Computed values

When HfCl4 adsorbed on a full inhibitor layer of acetylacetone (enol) (bound by Hacac → C5H7O2* + ½ H2; 2.7 per nm²) on bare Cu(111) surface (1.48 nm² cell) is calculated with r2SCAN+rVV10 (remark: the inhibitors move aside, over an unknown barrier), the nearest-neighbour distance from the molecule's Cl to surface Cu is 2.37 angstrom, the shortest distance from the molecule's Hf to an inhibitor's O is 2.07 angstrom, the height of the precursor's Hf relative to the undisturbed layer's topmost non-H atom is -0.9 angstrom and the Bader net charge of the adsorbate is -0.14 e.
When the reaction Hf(MeCp)2Me(OMe) → Hf(MeCp)2(OMe)* + Me* (Hf(MeCp)2Me(OMe) = methoxo(methyl)bis(methylcyclopentadienyl)hafnium) at a full inhibitor layer of 3-hexyne (bound by hexyne → C6H9* + ½ H2; 3.2 per nm²), less one molecule per cell, on bare Ru(0001) surface (1.57 nm² cell, gas at 10 Pa) is calculated with transition-state theory on r2SCAN+rVV10 (remark: not checked against measurements; an unconfirmed saddle; with estimated vibrations), the log10(A / s⁻¹) for the reaction from the adsorbed state at 250 °C is 10.4 and the log k (base 10, k in s⁻¹) for the surface reaction from the adsorbed state at 250 °C is -4.5.
We ran r2SCAN with semicore states on an In atom (bonded to 5 O at 2.05 to 2.22 Å) in amorphous InGaZnO4 quenched at 3 K/ps (defect-free, quenched sample 7) (remark: such values missed their lab check, which had only other elements; a learned potential made the glass) and found that its C_Q (e²qQ/h) of ¹¹⁵In is 110 MHz.
We ran PBEsol at r2SCAN's lattice on Hf on Zr's site next to interstitial O in monoclinic ZrO2 (P21/c) (charge +2, C1 symmetry) and found that its average distance between the defect O atom and 2 neighboring O atoms is 1.483 angstrom.
When the monoclinic P21/c phase of ZrO2 with 12.5% of its cations replaced by germanium atoms grouped on neighbouring sites (stress-free, Zr28Ge4O64 cell) is calculated with r2SCAN+rVV10 (remark: the monoclinic phase is strongly distorted), the angle between the a and c axes of the monoclinic cell (β) is 97.9 degrees and the volume per cation is 34.43 Å³.
When the CsCl-type NiAl(110) / 11 atomic planes of Ta-terminated rock-salt TaN(111) / CsCl-type NiAl(110) junction (listed from the bottom up, matched at 8:11:8 surface cells, strained by up to 2.4%, each crystal's close-packed rows turned from the last one's by 8° then 8°) is calculated with r²SCAN (remark: an idealized interface; a layer is distorted or partly rebuilt; a lower structure may exist), the layer spacing where TaN meets the upper NiAl slab is 2.28 angstrom, the shortest interfacial N-Al distance, TaN to top NiAl is 3.56 angstrom, the shortest interfacial N-Ni distance, TaN to top NiAl is 3.44 angstrom, the shortest interfacial Ta-Al distance, TaN to top NiAl is 2.64 angstrom and the shortest interfacial Ta-Ni distance, TaN to top NiAl is 2.48 angstrom.
We ran GGA-PBEsol on V_Zr–V_Al complex in AlZr3 (#221) (remark: not checked against measurements) and found that its binding energy of the complex for Al vacancy and Zr vacancy (positive if bound) is 0.16 eV.
We ran harmonic transition-state theory on rev-vdW-DF2 on the reaction CF3CO* → CF3* + CO* on Rh(111) precovered with 4.0 I per nm² (1.01 nm² cell) (remark: this method missed its lab check on clean surfaces' barriers) and found that its decadic logarithm of the forward rate coefficient in s⁻¹ at 200 °C is -1.3, its decadic logarithm of the forward rate coefficient in s⁻¹ at 300 °C is 1.3, its decadic logarithm of the forward rate coefficient in s⁻¹ at 400 °C is 3.1 and its log10 of the reverse rate constant in s⁻¹ at 300 °C, per site at unit coverages is -7.9.
We ran a collision-limit estimate on PBE0-D3(BJ) on the gas-phase reaction AgH → Ag + H (remark: not checked against measurements) and found that its common logarithm of an upper bound on the high-pressure-limit rate constant in s⁻¹ at 200 °C is -8.7, its common logarithm of an upper bound on the high-pressure-limit rate constant in s⁻¹ at 300 °C is -4.6 and its common logarithm of an upper bound on the high-pressure-limit rate constant in s⁻¹ at 400 °C is -1.7.
When a Cu_i center in monoclinic arsenic selenide is calculated with HSE06 (remark: a lower state may be missing; this method missed its lab check), the q_max (stable charge states) is 1 e and the lowest value of q among the stable charge states is -1 e.
When a Cl_As center in cubic boron arsenide (neutral, 2 unpaired electrons, 1e20 defects/cm³) is calculated with HSE06 (partly with r2SCAN force constants) + T-matrix and Boltzmann transport (remark: the same calculation in r2SCAN missed its lab check; leaves out scattering by the defect's spin or reorientation; from a small supercell, whose images affect the defect strongly), the phonon thermal conductivity at 300 K with the defect's mass mismatch but unchanged force constants is 299 W/(m K) and the κ_lat at 300 K with the defect modeled as a pure force-constant perturbation is 126 W/(m K).
We ran PBE0-D3(BJ) on the gas-phase reaction Al(C2H5)2(hfac) → Al(C2H5)2 + hfac (hfac: hexafluoroacetylacetonate) (remark: not checked against measurements) and found that its 298 K enthalpy of reaction is 568.8 kJ mol⁻¹ and its reaction entropy at 298 K and 1 bar is 233 J/(mol K).
We ran HSE06 on r2SCAN geometries on Cu replacing Zn at the coherent twin interface with (111) twin plane in ZnSe (zinc(II) selenide) (#216) (a rotation twin, charge -1) (remark: not checked against measurements) and found that its dopant segregation energy at the site closest to the fault plane, taken from the side of the polar fault with the lower dopant energy, negative values meaning segregation is favored is 0.007 eV and its minimum segregation energy over sites near the planar fault, for the side of the polar fault on which the defect has the lower energy, negative if bound to the fault is -0.001 eV.
We ran HSE06-D3(BJ)//r2SCAN+rVV10 with a ωB97M-V cluster correction on the etch step (*Si)2(*SiF)Si• + SF6(g) → (*Si)2(*SiF)SiF + SF5(g) (the dangling bond taking F from SF6) on F-terminated Si(100)-(2×1), one F per dimer atom (1.18 nm² cell) (remark: not checked against measurements; its electronic state is in doubt) and found that its ΔE from separated reactants to adsorbed products, prior to desorption is -1.52 eV and its desorption energy of the volatile product is 0.24 eV.
When a free-standing (0001) film of 6 cation layers cut from layered hexagonal (P63/mmc) GaN (indexed on a 3.3 × 3.3 × 4.7 Å cell, bare) is calculated with r2SCAN+rVV10 (remark: not checked against measurements), the E_surf (mean of both faces) is 0.64 J m⁻², the energy relative to bulk wurtzite (P63mc) is 618.1 meV per cation, the energy of the crystal that it was cut from relative to the bulk wurtzite (P63mc) phase is 491.3 meV per cation and the unsigned vacuum potential jump ΔV_vac between opposite faces is 0.01 eV.
When the gas-phase dissociation CF3CHFCHF2⁻ (much stretched) → CF3CHF⁻ + CHF2 (parent molecule: 1,1,1,2,3,3-hexafluoropropane) is calculated with ωB97M-V//ωB97X-D3(BJ) (remark: not checked against measurements), the ΔE of dissociation at 0 K is 2.46 eV.